| compound | symmetry | system | functional | result |
|---|---|---|---|---|
| tetragonal PtPb4 | P4/nbm | (101) surface, 4.4 Å film | DFT-PBEsol | mean NN distance 2.763 angstrom; film thickness t from the outermost nuclear positions 3.532 angstrom; shortest interatomic contact 2.740 angstrom |
| GeO2 | P43212 | (001) surface, 9.1 Å film | DFT-PBE | mean NN distance 1.751 angstrom; film thickness t from the outermost nuclear positions 8.719 angstrom; shortest interatomic contact 1.661 angstrom |
| TaMoCN | P-6m2 | (11-20) surface, 9.0 Å film | DFT-PBEsol | mean NN distance 2.054 angstrom; film thickness t from the outermost nuclear positions 7.803 angstrom; shortest interatomic contact 2.006 angstrom |
| HfSn3Se2S6 | - | two-dimensional (2D) nanosheet | DFT-PBE | mean NN distance 2.615 angstrom; thickness t measured between outermost atomic centres 3.259 angstrom; a 7.481 angstrom; Sn–neighbour distance averaged over the 6 closest atoms 2.642 angstrom; Hf–neighbour distance averaged over the 6 closest atoms 2.590 angstrom |